Q: What does ωB97M-V//r²SCAN+rVV10 give for the reaction BuCCH → C6H9* + H* (by C-H scission, opening one of the surface's Si-N bonds; BuCCH = 1-hexyne) on a-Si₃N₄ with 4.3 NH₂/nm² and 4.3 NH/nm² (slab cell with a surface area of 1.16 nm²) (remark: not checked against measurements; its edge-sharing tetrahedra may be unusually reactive; one patch of a glass that a learned potential made; the slab has a lower form)?
A: The final-state energy with products adsorbed, relative to reactants at infinite separation is -0.50 eV.

Task: estimate the optB88-vdW//rev-vdW-DF2 result for the surface reaction CHOH* → COH* + H* on the Si-terminated IrSi(011) surface (axes b < a < c) (remark: not checked against measurements).
Answer: ΔrE for separately adsorbed species 0.26 eV

Task: estimate the HSE06-D3(BJ)//r²SCAN+rVV10 result for the reaction O-[C3H9Si]* + WCl5 → O-WCl4* + [C3H9Si]Cl at a full inhibitor layer of (dimethylamino)trimethylsilane (bound by SiMe3(NMe2) + H* → SiC3H9* + C2H7N; 2.8 per nm²), less one molecule per cell, on amorphous SiO₂ surface with an OH density of 4.1 nm⁻² (slab cell with a surface area of 1.45 nm²) (remark: not checked against measurements; one patch of a glass that a learned potential made; the slab has a lower form).
Answer: final-state energy with products adsorbed, relative to reactants at infinite separation -0.64 eV and net reaction energy with reactants and products at infinite separation -0.22 eV

Task: estimate the rev-vdW-DF2 result for the reaction N₂* → 2 N* on Si-terminated TaSi₂(101̄2) (remark: not checked against measurements; the surface itself rearranges).
Answer: ΔrE for separately adsorbed species -2.38 eV

Task: estimate the optB88-vdW//r²SCAN+rVV10 result for the reaction Mo(CO)6 → Mo(CO)5* + CO* at a full inhibitor layer of CF3COOH (bound by CF3COOH → C2OF3* + O* + ½ H2; 3.9 per nm²) on bare Mo(110) (1.54 nm² cell) (remark: not checked against measurements).
Answer: final-state energy with products adsorbed, relative to reactants at infinite separation -0.04 eV

Q: What does r²SCAN+rVV10//rev-vdW-DF2 give for the reaction Cu(CF3C(O)CC(CF3)O)(hfac)* → Cu(hfac)* + CF3C(O)CC(CF3)O* on Al-terminated θ-CuAl2(001) (hfac: hexafluoroacetylacetonate) (remark: this method puts whole depositions too far uphill)?
A: The ΔrE for separately adsorbed species is -0.90 eV.

Task: estimate the r²SCAN+rVV10//rev-vdW-DF2 result for the dissociation step *Rh(CH₃)Cl₂ → *RhCl₂ + *CH₃ on the (111) facet of Rh (remark: this method puts whole depositions too far uphill; the slab's lower magnetic state isn't used).
Answer: ΔrE for separately adsorbed species -0.23 eV

Q: What does RPBE//rev-vdW-DF2 give for CH₂NH₂* → CH₂* + NH₂* on the Si-terminated ZrSi₂(021) surface (c < a < b) (remark: not checked against measurements)?
A: The ΔrE for separately adsorbed species is -0.77 eV.

Q: What does RPBE//rev-vdW-DF2 give for the dissociation step *Ru(PF₂)(PF₃)₂ → *Ru(PF₂)(PF₃) + *PF₃ on the (0001) facet of Ru (remark: this method puts whole depositions too far uphill)?
A: The ΔrE for separately adsorbed species is -0.06 eV.

Task: estimate the r²SCAN+rVV10//rev-vdW-DF2 result for the reaction COH* → OH* + C* on Si-terminated tetragonal MoSi2(112) (remark: not checked against measurements; the surface itself rearranges).
Answer: ΔrE for separately adsorbed species -1.02 eV

Task: estimate the r²SCAN+rVV10//rev-vdW-DF2 result for the reaction AlH2Cl* → AlH2* + Cl* on Al-terminated γ-TiAl(110) (remark: this method puts whole depositions too far uphill; a bond is so stretched that an adsorbate may be little more than its pieces; the slab's lower magnetic state isn't used).
Answer: ΔrE for separately adsorbed species 0.54 eV

Q: What does r²SCAN+rVV10//rev-vdW-DF2 give for CNH(ads) → CN(ads) + H(ads) on Si-terminated NiSi₂(111) (remark: not checked against measurements)?
A: The ΔrE for separately adsorbed species is -0.52 eV.